Task: estimate the DFT (PBEsol) result for lead incorporated on the aluminum sublattice (Pb_Al) in CoAl₃ intermetallic [Pm-3m] (on 1 of 24 sublattice sites).
Answer: lattice constant a 3.802 Å, mean distance from the doped site to its 12 nearest neighbours 2.807 Å and change in volume per atom 3.208 %

Task: estimate the DFT (PBEsol) result for a (110) film of Li₂GaPTe (ca. 10 Å thick, in the ordered crystal's own setting, outermost Li sites occupied by Na).
Answer: mean distance to the nearest neighbour 2.524 Å, height between the outermost atoms 9.627 Å and distance from a replaced site to the nearest atom of the rest of the film 2.598 Å

Q: What does DFT-LDA give for cubic BaTiO3 [Pm-3m] (remark: doubtful)?
A: The density is 6.301 g/cm³.
As measured, it has a density of 6.02 g/cm³ (cubic).

Task: estimate the DFT (PBEsol) result for Cu₃Ni intermetallic [Pm-3m].
Answer: bulk modulus 184 GPa

Q: What does DFT-LDA give for the (10-10) surface of 4H-Ge [P63/mmc] (10.4 Å film, hydrogen-capped)?
A: The ionization energy is 4.29 eV.

Q: What does vdW-DF give for the (10-10) surface of hafnium titanium nitride HfTi₂N₃ [P-3m1] (t_film = 5.3 Å)?
A: The work function is 3.83 eV.

Task: estimate the DFT (PBEsol) result for the (100) surface of NbSiAs [P4/nmm] (t_film = 3.5 Å).
Answer: mean distance to the nearest neighbour 2.506 Å, distance between the film's outermost nuclei 1.697 Å and shortest distance between two atoms 2.430 Å

Task: estimate the DFT (PBE) result for the (100) surface of iridium platinum oxide IrPtO₄ [P-42₁m] (t_film = 6.9 Å).
Answer: surface energy 1.41 J/m²